## orthorhombic PbZrO3 (001) (distorted by relaxation) on top of cubic Ag (100)
r2SCAN+rVV10 results
remark: this method missed its lab check
out-of-plane optical permittivity ε_∞,⊥ of the film: 5.73

## rhombohedral PdCoO2 (01-12) on top of orthorhombic Mo2C (101)
r2SCAN+rVV10 results
interfacial work of separation: 2.92 J m-2
shortest distance across the interface: 1.94 Å
CPD: 0.66 eV

## tetragonal Hf2Si (101) on top of tetragonal HfO2 (001)
r2SCAN+rVV10 results
remark: this method failed a lab check: work of separation
interfacial work of separation: 2.19 J m-2

## amorphous Ta0.9La0.1O2.4/4H-SiC stack
r2SCAN with hybrid band edges results
remark: a learned potential made the glass
valence band discontinuity (barrier for holes from 4H-SiC into Ta0.9La0.1O2.4): 2.033 eV